Calculated properties

[optB88-vdW//rev-vdW-DF2] Al(CH3CH(CH2)CH3)3I* on Al3Sc(111) with mixed Al/Sc termination (remark: the same calculation in rev-vdW-DF2 missed its lab check; an adsorbate has partly split): E_f (vs. Al(s), CH4(g), HI(g), H2(g)) = 4.25 eV
[HSE06 (relaxed in HSE06)] F on O's site in amorphous In2O3, at an O site originally bonded to In at 2.05 Å, In at 2.11 Å, In at 2.20 Å, In at 2.23 Å, Fermi level at the conduction band minimum, against ½F2 and ½O2 (remark: a learned potential made the glass; not checked against measurements; one site in one model): energy of formation for charge state +1 = -1.42 eV
[rev-vdW-DF2] SiF3_ads on ruthenium (0001) (remark: this method missed its lab check): formation energy relative to HF(g), SiH4(g) and H2(g) = -4.95 eV
[RPBE//rev-vdW-DF2] CH2CH adsorbed on Ni(111) (remark: the same calculation in rev-vdW-DF2 missed its lab check): E_form using CH4 gas and H2 gas as references = 2.69 eV
[r2SCAN+rVV10//rev-vdW-DF2] Al(N(CH3)2)Br/Al3Ti(110) (Al termination) (remark: the same calculation in rev-vdW-DF2 missed its lab check): ΔE_form, energy zero set by solid Al and HBr, CH4, NH3 and H2 gases = -1.33 eV
[DFT-PBEsol] bcc W(211) surface vacancy, ideal bulk termination (remark: not checked against measurements): E_form vs. bulk = 1.20 eV
[RPBE//rev-vdW-DF2] CCHCHC_ads on iridium (211) (remark: the same calculation in rev-vdW-DF2 missed its lab check): E_form using CH4 gas and H2 gas as references = 5.09 eV
[optB88-vdW//rev-vdW-DF2] surface-bound Ta(N(CH3)2) on TaSi2 (10-12), Si-terminated (remark: the same calculation in rev-vdW-DF2 missed its lab check): E_f (vs. Ta(s), CH4(g), NH3(g), H2(g)) = 0.84 eV